DFT results

compound; space group; method; result
Ga3AuAg3; Amm2, orthorhombic; r2SCAN; mean distance from Au to its 12 nearest neighbours 2.893 Å
Pd2Pt7AuAg; Cm; r2SCAN; "mean distance from Au to its 12 nearest neighbours 2.824 Å; mean distance from Pt to its 12 nearest neighbours 2.804 Å"
Au3CuNi10Ir2; Pmmm, orthorhombic; PBEsol; mean distance from Au to its 12 nearest neighbours 2.599 Å